DFT results

compound  space group  method  result
cadmium selenide (CdSe)  #160  r²SCAN  lattice constant a 4.340 Å; lattice constant c 31.85 Å
gallium aluminum nitride (Ga5AlN6)  #25  r²SCAN  lattice constant a 3.165 Å; unit-cell edge length b 9.502 Å; lattice constant c 4.475 Å